{"formula": "α-cristobalite SiO₂(101) surface with 4.9 single silanol groups per nm²", "case": "O atom (in C4H12NO3Si; bonded to H and O; accepting 2 H bonds from O, donating an H bond to O) of the adsorbed product of the step O-SiMe2(NMe2)* + O3 → O-SiMe2(NMeCH2-OOOH)* (earlier: SiMe2(NMe2)2 binds at O-H and loses NMe2 as HNMe2), adsorbate coverage of 0.61 per nm²", "xc": "r2SCAN ΔSCF on r2SCAN+rVV10 geometries", "remark": "its lab check passed, but had no case like this; the product may have lower forms; less sure, as electrons probably drifted into a level that the hole pulls down", "O 1s XPS peak position on a binding-energy scale zeroed at the adsorbate-free surface's vacuum level and calibrated with one measured line [eV]": 539.63, "oxygen 1s core-electron binding energy shift (ΔCEBE) from the same level in the substrate [eV]": 1.66, "final-state term of ΔEB(O 1s) relative to the substrate peak [eV]": -0.31}